First-principles data

With r2SCAN, we obtain for Nb2RhIr3 (Cmmm) a states at Fermi level with spin-orbit coupling of 0.49 per eV per atom and a cohesive energy with spin-orbit coupling of 6.81 eV/atom.

Calculations on CaPdAu3 (Cmcm) with r2SCAN yield a mean Bader charge (Ca) of 1.48 e, a mean Bader charge (Pd) of -0.22 e and a mean Bader charge (Au) of -0.42 e.

With r²SCAN+U+rVV10, we obtain for FeSb(PO4)2 (P21/m) an electrons per atom (filled shells, Fe 3d) of 5.6, a band centre from the valence band top (filled shells, Fe 3d) of -6.31 eV, an electrons per atom (filled shells, Sb 5s) of 1.7, a band centre from the valence band top (filled shells, Sb 5s) of -5.61 eV, an electrons per atom (filled shells, Sb 5p) of 1.4 and a band centre from the valence band top (filled shells, Sb 5p) of -4.33 eV.

With r2SCAN, we obtain for La3IrGa3Si2 (P-62m) an interband ε2 (0.5 eV) of 6.5, an interband ε2 (0.75 eV) of 13, an interband ε2 (1 eV) of 16, an interband ε2 (1.25 eV) of 24, an interband ε2 (1.5 eV) of 29 and an interband ε2 (2 eV) of 25.

With r2SCAN, we obtain for Ca2Ir3Zn (R-3m) a field gradient Vzz (Ca) of -0.92 ×10²¹ V/m², a field gradient's asymmetry (Ca) of 0.00, a quadrupole coupling size (Ca) of 0.908 MHz, a highest NQR line (Ca) of 0.195 MHz, a field gradient Vzz (Zn) of -8.14 ×10²¹ V/m² and a field gradient's asymmetry (Zn) of 0.00.

Calculations on Sc2RuInC (P4/mmm) with r2SCAN yield an electrons per atom (filled shells, In 5p) of 2.5, a band centre from the Fermi level (filled shells, In 5p) of -2.58 eV, an electrons per atom (filled shells, C 2p) of 3.3 and a band centre from the Fermi level (filled shells, C 2p) of -4.09 eV.

Calculations on CsZr2(AsO4)3 (R-3c) with r2SCAN yield an electron density of states mass of 13 m_e, an effective density of conduction states at 300 K of 1.1e+21 per cm³, a distance to the next conduction band of 0.00 eV, a hole mass of 11 m_e, a hole density of states mass of 7.4 m_e and an effective density of valence states at 300 K of 5e+20 per cm³.

With r2SCAN, we obtain for La3Cu4Si4 (Immm) a mean Bader charge (La) of 1.52 e, a mean Bader charge (Cu) of -0.44 e and a mean Bader charge (Si) of -0.69 e.

Calculations on TlMnGaF6 (P312) with r²SCAN+U yield a site moments (Mn) of 4.28 μB.

Calculations on K3CdB5O10 (P21/c) with r²SCAN shifted to the HSE06 gap yield a refractive index at 589 nm (at 17° from c) of 1.56, a refractive index at 589 nm (along b) of 1.58 and a refractive index at 589 nm (at 48° from a) of 1.58.

With r2SCAN, we obtain for La2Ta2O7F2 (C2/m) a nearest neighbours (Ta–O) of 1.90 Å, a nearest neighbours (La–O) of 2.40 Å and a nearest neighbours (La–F) of 2.49 Å.

With r²SCAN + SOC, we obtain for C6H8Cu2I2N2 (P-1) a valence spin splitting of 0.00 meV, a valence spin splitting coefficient α of 0.00 eV Å, a conduction spin splitting of 0.00 meV and a conduction spin splitting coefficient α of 0.00 eV Å.

Calculations on Hf3Zr3FeTe2 (P-62m) with r2SCAN yield a states at the Fermi level of 0.57 per eV per atom.

Calculations on UOBr4 (I4/m) with r²SCAN+rVV10 yield a field gradient Vzz (U) of -24.0 ×10²¹ V/m², a field gradient's asymmetry (U) of 0.00, a field gradient Vzz (O) of 2.98 ×10²¹ V/m², a field gradient's asymmetry (O) of 0.00, a quadrupole coupling size (O) of 1.85 MHz and a highest NQR line (O) of 0.554 MHz.

Calculations on Ba3Ca4Sn4 (Immm) with r2SCAN yield a mean Bader charge (Ba) of 1.17 e, a mean Bader charge (Ca) of 1.31 e and a mean Bader charge (Sn) of -2.18 e.

Calculations on Sc4CoAs (Pnma) with r2SCAN yield a field gradient Vzz (Co) of -3.97 ×10²¹ V/m², a field gradient's asymmetry (Co) of 0.56, a quadrupole coupling size (Co) of 40.3 MHz, a highest NQR line (Co) of 8.35 MHz, a field gradient Vzz (As) of 2.16 ×10²¹ V/m² and a field gradient's asymmetry (As) of 0.80.